Simulation summary

With GGA-PBEsol, we obtain for the (10-10) surface of SnO2 in P3121 (10.6 Å film) an average distance from each atom to its closest neighbor of 1.977 Å, a z$_{max}$ − z$_{min}$ of the slab's atomic positions of 8.581 Å and a minimum interatomic distance of 1.927 Å.
With GGA-PBE, we obtain for the ordered Zr$_{0.5}$Ti$_{0.5}$Si(100) surface in Pmn2$_1$ (film 5.6 angstroms in thickness) an average distance from each atom to its closest neighbor of 2.502 Å, a z$_{max}$ − z$_{min}$ of the slab's atomic positions of 3.918 Å and a minimum interatomic distance of 2.396 Å.
With r²SCAN, we obtain for the Al$_2$O$_3$(11-20) surface in R3m (film 9.1 angstroms in thickness) an average distance from each atom to its closest neighbor of 1.794 Å, a z$_{max}$ − z$_{min}$ of the slab's atomic positions of 8.616 Å and a minimum interatomic distance of 1.697 Å.
With GGA-PBEsol, we obtain for the Pb$_4$Se$_5$Sn(11-20) surface in R-3m (film 8.6 angstroms in thickness) an average distance from each atom to its closest neighbor of 2.827 Å, a z$_{max}$ − z$_{min}$ of the slab's atomic positions of 6.345 Å and a minimum interatomic distance of 2.749 Å.
With r²SCAN, we obtain for the (11-20) surface of TaMoC2 in P-6m2 (8.9 Å film) an average distance from each atom to its closest neighbor of 2.118 Å, a z$_{max}$ − z$_{min}$ of the slab's atomic positions of 7.292 Å and a minimum interatomic distance of 1.992 Å.
Calculations on a (110)-oriented surface of ferrite (Fe) (film 8.0 angstroms in thickness) with GGA-PBE yield an average distance from each atom to its closest neighbor of 2.454 Å, a z$_{max}$ − z$_{min}$ of the slab's atomic positions of 6.049 Å and a minimum interatomic distance of 2.454 Å.
With GGA-PBE, we obtain for the Al$_2$InN$_3$(10-10) surface in P-3m1 (film 7.9 angstroms in thickness) an average distance from each atom to its closest neighbor of 1.942 Å, a z$_{max}$ − z$_{min}$ of the slab's atomic positions of 6.902 Å and a minimum interatomic distance of 1.849 Å.
With GGA-PBE, we obtain for the Mo$_3$NaSe$_3$(0001) surface in P6$_3$/m (film 11.3 angstroms in thickness) an average distance from each atom to its closest neighbor of 2.660 Å, a z$_{max}$ − z$_{min}$ of the slab's atomic positions of 9.139 Å and a minimum interatomic distance of 2.480 Å.
With GGA-PBE, we obtain for the As$_2$CaCo$_2$(101) surface in I4/mmm (film 11.2 angstroms in thickness) an average distance from each atom to its closest neighbor of 2.422 Å, a z$_{max}$ − z$_{min}$ of the slab's atomic positions of 10.35 Å and a minimum interatomic distance of 2.224 Å.
With GGA-PBE, we obtain for the N$_2$TaW(100) surface in Imm2 (film 8.8 angstroms in thickness) an average distance from each atom to its closest neighbor of 2.140 Å, a z$_{max}$ − z$_{min}$ of the slab's atomic positions of 7.157 Å and a minimum interatomic distance of 2.069 Å.
Calculations on a sheet of BSb in Fmm2 (2 layers) with rev-vdW-DF2 yield an average distance from each atom to its closest neighbor of 2.149 Å.
Calculations on the wurtzite CdSe(10-10) surface in P6$_3$mc (film 11.4 angstroms in thickness) with r²SCAN yield an average distance from each atom to its closest neighbor of 2.602 Å, a z$_{max}$ − z$_{min}$ of the slab's atomic positions of 9.252 Å and a minimum interatomic distance of 2.533 Å.
With GGA-PBEsol, we obtain for the CoIrSi$_2$(001) surface in P2$_1$ (film 13.7 angstroms in thickness) an average distance from each atom to its closest neighbor of 2.345 Å, a z$_{max}$ − z$_{min}$ of the slab's atomic positions of 12.07 Å and a minimum interatomic distance of 2.279 Å.
Calculations on a film, in (110) orientation, of Rh (~8 Å thick, outermost Rh replaced by Cu) with GGA-PBEsol yield an average distance from each atom to its closest neighbor of 2.565 Å, a distance between the outermost atomic planes of 6.380 Å and a shortest interatomic distance between a substituted site and the remainder of the film of 2.550 Å.
With GGA-PBE, we obtain for a 2D form of Hf$_2$Se$_8$SnZr an average distance from each atom to its closest neighbor of 2.699 Å, a distance between the outermost atomic planes of 3.183 Å, an a of 7.617 Å, a lattice constant b of 13.22 Å, a mean nearest-neighbour (NN) distance of hafnium for a coordination number of 6 of 2.695 Å and a mean nearest-neighbour (NN) distance of tin for a coordination number of 6 of 2.751 Å.
With GGA-PBE, we obtain for the N$_3$Nb$_2$Ta(10-10) surface in R32 (film 4.4 angstroms in thickness) an average distance from each atom to its closest neighbor of 2.107 Å, a z$_{max}$ − z$_{min}$ of the slab's atomic positions of 2.793 Å and a minimum interatomic distance of 2.045 Å.
With GGA-PBE, we obtain for the zinc-blende NNb(110) surface (film 11.8 angstroms in thickness) an average distance from each atom to its closest neighbor of 2.022 Å, a z$_{max}$ − z$_{min}$ of the slab's atomic positions of 10.37 Å and a minimum interatomic distance of 1.948 Å.
With GGA-PBEsol, we obtain for the CoCu(11-20) surface in P-6m2 (film 6.1 angstroms in thickness) an average distance from each atom to its closest neighbor of 2.359 Å, a z$_{max}$ − z$_{min}$ of the slab's atomic positions of 4.915 Å and a minimum interatomic distance of 2.286 Å.
Calculations on a sheet of MoPI in P63mc (1 layer) with PBE+D3(BJ) yield an average distance from each atom to its closest neighbor of 2.555 Å, a distance between the outermost atomic planes of 3.457 Å and an a of 3.403 Å.
Calculations on the Al$_4$Pt(110) surface in I4/m (film 13.1 angstroms in thickness) with GGA-PBEsol yield an average distance from each atom to its closest neighbor of 2.576 Å, a z$_{max}$ − z$_{min}$ of the slab's atomic positions of 12.53 Å and a minimum interatomic distance of 2.533 Å.
Calculations on a film, in (110) orientation, of GeSiW (~9 Å thick, outermost Ge replaced by V) with GGA-PBE yield an average distance from each atom to its closest neighbor of 2.575 Å, a distance between the outermost atomic planes of 7.603 Å and a shortest interatomic distance between a substituted site and the remainder of the film of 2.607 Å.
With GGA-PBE, we obtain for a 2D form of GeP$_3$Si$_2$ an average distance from each atom to its closest neighbor of 2.295 Å, a distance between the outermost atomic planes of 4.900 Å, an a of 3.567 Å, a lattice constant b of 20.76 Å, a mean nearest-neighbour (NN) distance of germanium for a coordination number of 4 of 2.370 Å and a mean nearest-neighbour (NN) distance of silicon for a coordination number of 4 of 2.315 Å.
Calculations on the IrPd$_3$(010) surface in P2$_1$/m (film 7.7 angstroms in thickness) with GGA-PBEsol yield an average distance from each atom to its closest neighbor of 2.616 Å, a z$_{max}$ − z$_{min}$ of the slab's atomic positions of 5.837 Å and a minimum interatomic distance of 2.526 Å.
With r²SCAN, we obtain for the (11-20) surface of TiP-type HfP in P63/mmc (3.6 Å film) an average distance from each atom to its closest neighbor of 2.519 Å, a z$_{max}$ − z$_{min}$ of the slab's atomic positions of 2.413 Å and a minimum interatomic distance of 2.519 Å.
Calculations on the N$_2$NbTi(11-20) surface in P3m1 (film 4.8 angstroms in thickness) with GGA-PBE yield an average distance from each atom to its closest neighbor of 1.948 Å, a z$_{max}$ − z$_{min}$ of the slab's atomic positions of 3.475 Å and a minimum interatomic distance of 1.909 Å.
With GGA-PBEsol, we obtain for the Ba$_2$Pt$_3$Sb$_3$Sr(10-10) surface in R32 (film 6.8 angstroms in thickness) an average distance from each atom to its closest neighbor of 2.782 Å, a z$_{max}$ − z$_{min}$ of the slab's atomic positions of 5.152 Å and a minimum interatomic distance of 2.565 Å.
Calculations on the HfNTi(010) surface in Cmmm (film 15.0 angstroms in thickness) with GGA-PBEsol yield an average distance from each atom to its closest neighbor of 2.115 Å, a z$_{max}$ − z$_{min}$ of the slab's atomic positions of 14.07 Å and a minimum interatomic distance of 2.069 Å.
With r²SCAN, we obtain for the Ge$_2$NiPd(010) surface in Pmc2$_1$ (film 18.0 angstroms in thickness) an average distance from each atom to its closest neighbor of 2.397 Å, a z$_{max}$ − z$_{min}$ of the slab's atomic positions of 16.86 Å and a minimum interatomic distance of 2.345 Å.
With LDA, we obtain for the GaInO$_4$Zn(11-20) surface in R3m (film 4.9 angstroms in thickness) an average distance from each atom to its closest neighbor of 1.916 Å, a z$_{max}$ − z$_{min}$ of the slab's atomic positions of 3.493 Å and a minimum interatomic distance of 1.826 Å.
With GGA-PBEsol, we obtain for the (001) surface of orthorhombic NiGe in Pnma (11.5 Å film) an average distance from each atom to its closest neighbor of 2.330 Å, a z$_{max}$ − z$_{min}$ of the slab's atomic positions of 10.29 Å and a minimum interatomic distance of 2.314 Å.
With GGA-PBE, we obtain for the AlCuPt(010) surface in Ima2 (film 6.5 angstroms in thickness) an average distance from each atom to its closest neighbor of 2.419 Å, a z$_{max}$ − z$_{min}$ of the slab's atomic positions of 4.737 Å and a minimum interatomic distance of 2.298 Å.
Calculations on the ordered InP$_{0.5}$As$_{0.25}$Sb$_{0.25}$(010) surface in Cm (film 6.4 angstroms in thickness) with GGA-PBEsol yield an average distance from each atom to its closest neighbor of 2.584 Å, a z$_{max}$ − z$_{min}$ of the slab's atomic positions of 5.189 Å and a minimum interatomic distance of 2.514 Å.